DFT results

Formula; Space group; Case; Functional; Remark; Result
monoclinic ZrO2; P21/c; N on O's site next to Y on Zr's site, charge +1, spin 1/2, on the O site with 3 Zr at a mean 2.09 Å, about C1 symmetry, nucleus: O with 3 Zr at 2.07 to 2.12 Å, 2.71 Å from the atom with the most spin; r2SCAN on HSE06 geometries; in a test radical the isotropic part was over 25% off the all-electron value; "¹⁷O A_iso -10.8 MHz; ¹⁷O anisotropic HFCC A_aniso (A∥ = A_iso + 2A_aniso) -5.21 MHz"
baddeleyite-type hafnium dioxide; -; magnesium–titanium complex (Mg_Hf–Ti_Hf), charge -1, spin 1/2, about C1 symmetry, nucleus: O with 3 Hf at 2.05 to 2.19 Å, 2.61 Å from the atom with the most spin; DD-PBE0 on HSE06 geometries; this charge is never the stable one; "¹⁷O A_iso -15.4 MHz; ¹⁷O anisotropic HFCC A_aniso (A∥ = A_iso + 2A_aniso) -12.4 MHz; local spin population from Voronoi analysis 0.071 electrons"
alpha-Al2O3; R-3c; interstitial Ag, charge 0, spin 1/2, about C3 symmetry, nucleus: O with 4 Al at 1.92 to 2.11 Å and 1 Ag at 2.27 Å, 4.03 Å from the atom with the most spin, mean of 3 alike; DD-PBE0 on HSE06 geometries; this charge is never the stable one; "¹⁷O A_iso -3.22 MHz; ¹⁷O anisotropic HFCC A_aniso (A∥ = A_iso + 2A_aniso) -1.10 MHz; ¹⁷O quadrupole coupling constant 1.97 MHz; local spin population from Voronoi analysis 0.005 electrons"
HfZrO4 (HZO); Pc, #7; yttrium–vacancy complex (Y_Zr–V_O), polar orthorhombic phase, Hf and Zr in alternate (001) planes, charge 0, spin 1/2, on the O site with 1 Hf and 2 Zr at a mean 2.11 Å, about C1 symmetry, nucleus: O with 2 Hf at 2.04 to 2.13 Å and 1 Zr at 2.17 Å, 2.13 Å from the atom with the most spin; PBEsol on HSE06 geometries; -; "¹⁷O A_iso -7.30 MHz; ¹⁷O anisotropic HFCC A_aniso (A∥ = A_iso + 2A_aniso) -1.65 MHz; ¹⁷O quadrupole coupling constant 2.01 MHz; local spin population from Voronoi analysis 0.034 electrons"
Si2N2O; Cmc21; Ni on Si's site, charge +1, spin 5/2, about C1 symmetry, nucleus: O with 1 Si at 1.61 Å and 1 Ni at 1.75 Å, 1.75 Å from the atom with the most spin; PBEsol on HSE06 geometries; -; "¹⁷O A_iso -12.2 MHz; ¹⁷O anisotropic HFCC A_aniso (A∥ = A_iso + 2A_aniso) -2.98 MHz; ¹⁷O quadrupole coupling constant -3.06 MHz; local spin population from Voronoi analysis 0.327 electrons"
β-gallia; -; zirconium–oxygen complex (Zr_Ga–O_i), charge 0, spin 1/2, on the Ga site with 6 O at a mean 2.00 Å, about C1 symmetry, nucleus: O with 3 Ga at 1.81 to 1.97 Å, 4.41 Å from the atom with the most spin; PBEsol on HSE06 geometries; this charge is never the stable one; "¹⁷O A_iso -16.2 MHz; ¹⁷O anisotropic HFCC A_aniso (A∥ = A_iso + 2A_aniso) -6.58 MHz; ¹⁷O quadrupole coupling constant 6.23 MHz; local spin population from Voronoi analysis 0.039 electrons"
cubic yttrium(III) oxide; -; aluminum–oxygen complex (Al_Y–O_i), charge +1, spin 1/2, on the Y site with 6 O at a mean 2.28 Å, about C1 symmetry, nucleus: O with 3 Y at 2.25 to 2.34 Å and 1 O at 2.52 Å, with the most spin; HSE06; this charge is never the stable one; "¹⁷O A_iso -43.2 MHz; ¹⁷O anisotropic HFCC A_aniso (A∥ = A_iso + 2A_aniso) -117 MHz; ¹⁷O quadrupole coupling constant -13.8 MHz; nuclear quadrupole coupling asymmetry η 0.06; local spin population from Voronoi analysis 0.789 electrons; site-projected net spin of s character (PAW sphere) 0.011 electrons"
InGaZnO4 (IGZO); P2/m, #10; nitrogen–nitrogen complex (N_O–N_O), Ga and Zn ordered in rows, charge +1, spin 1/2, on the O site with 2 Ga and 2 Zn at a mean 1.99 Å and the O site with 2 Ga and 2 Zn at a mean 1.99 Å, about C2h symmetry, nucleus: O with 2 Ga at 1.87 to 1.93 Å and 2 Zn at 1.98 to 2.25 Å, 2.83 Å from the atom with the most spin, mean of 4 alike; DD-PBE0 on HSE06 geometries; -; "¹⁷O A_iso 2.36 MHz; ¹⁷O anisotropic HFCC A_aniso (A∥ = A_iso + 2A_aniso) -1.68 MHz; ¹⁷O quadrupole coupling constant -4.20 MHz; local spin population from Voronoi analysis 0.007 electrons"